Computed values

r²SCAN predicts that CaCoRuB2 (I-4m2) has a calcium 3d density of states at the Fermi energy per eV per calcium atom of 0.36, a cobalt 3d density of states at the Fermi energy per eV per cobalt atom of 0.92, a ruthenium 4d density of states at the Fermi energy per eV per ruthenium atom of 0.64 and a boron 2p density of states at the Fermi energy per eV per boron atom of 0.26.

r²SCAN predicts that GaNiSc (C2/m, No. 12) has a scandium 3d density of states at the Fermi energy per eV per scandium atom of 0.70, a nickel 3d density of states at the Fermi energy per eV per nickel atom of 0.47, a gallium 4s density of states at the Fermi energy per eV per gallium atom of 0.045 and a gallium 4p density of states at the Fermi energy per eV per gallium atom of 0.45.

r²SCAN predicts that AlSc4Zn3 (R-3m, No. 166) has a scandium 3d density of states at the Fermi energy per eV per scandium atom of 1.14, a zinc 3d density of states at the Fermi energy per eV per zinc atom of 0.022 and an aluminum 3p density of states at the Fermi energy per eV per aluminum atom of 0.20.

r²SCAN predicts that Al2Cu2La (I4/mmm, No. 139) has a lanthanum 5d density of states at the Fermi energy per eV per lanthanum atom of 1.05, a lanthanum 4f density of states at the Fermi energy per eV per lanthanum atom of 0.079, a copper 3d density of states at the Fermi energy per eV per copper atom of 0.11 and an aluminum 3p density of states at the Fermi energy per eV per aluminum atom of 0.56.

r²SCAN+U gives Ca2NiTaO6 (P21/m) a calcium 3d density of states at the Fermi energy per eV per calcium atom of 0.011, a nickel 3d density of states at the Fermi energy per eV per nickel atom of 0.36, a tantalum 5d density of states at the Fermi energy per eV per tantalum atom of 0.018 and an oxygen 2p density of states at the Fermi energy per eV per oxygen atom of 0.21.

r²SCAN gives AgPdSn (P4/nmm, No. 129) a palladium 4d density of states at the Fermi energy per eV per palladium atom of 0.21, a silver 4d density of states at the Fermi energy per eV per silver atom of 0.051, a tin 5s density of states at the Fermi energy per eV per tin atom of 0.12 and a tin 5p density of states at the Fermi energy per eV per tin atom of 0.45.

r²SCAN predicts that Ba3HfO9Rh2 (P-3m1, No. 164) has a barium 5d density of states at the Fermi energy per eV per barium atom of 0.091, a rhodium 4d density of states at the Fermi energy per eV per rhodium atom of 2.04, a hafnium 5d density of states at the Fermi energy per eV per hafnium atom of 0.059 and an oxygen 2p density of states at the Fermi energy per eV per oxygen atom of 0.38.

r²SCAN predicts that Ag2GaMg3Y3 (P-62m, No. 189) has an yttrium 4d density of states at the Fermi energy per eV per yttrium atom of 1.07, a silver 4d density of states at the Fermi energy per eV per silver atom of 0.043, a gallium 4s density of states at the Fermi energy per eV per gallium atom of 0.011 and a gallium 4p density of states at the Fermi energy per eV per gallium atom of 0.78.

r²SCAN gives Rh6VZr (P4/mmm, No. 123) a zirconium 4d density of states at the Fermi energy per eV per zirconium atom of 0.23, a vanadium 3d density of states at the Fermi energy per eV per vanadium atom of 0.63 and a rhodium 4d density of states at the Fermi energy per eV per rhodium atom of 0.56.

r²SCAN predicts that C3Nb2V4Zn3 (C2/c, No. 15) has a niobium 4d density of states at the Fermi energy per eV per niobium atom of 0.60, a vanadium 3d density of states at the Fermi energy per eV per vanadium atom of 0.80, a zinc 3d density of states at the Fermi energy per eV per zinc atom of 0.014 and a carbon 2p density of states at the Fermi energy per eV per carbon atom of 0.041.

r²SCAN+rVV10 gives Ce2Cs2PuS6 (C2/m, No. 12) a cerium 5d density of states at the Fermi energy per eV per cerium atom of 0.008, a cerium 4f density of states at the Fermi energy per eV per cerium atom of 4.90, a plutonium 6d density of states at the Fermi energy per eV per plutonium atom of 0.010, a plutonium 5f density of states at the Fermi energy per eV per plutonium atom of 2.57 and a sulfur 3p density of states at the Fermi energy per eV per sulfur atom of 0.011.

r²SCAN predicts that RuAs (Pnma) has a ruthenium 4d density of states at the Fermi energy per eV per ruthenium atom of 0.26, an arsenic 4s density of states at the Fermi energy per eV per arsenic atom of 0.019 and an arsenic 4p density of states at the Fermi energy per eV per arsenic atom of 0.052.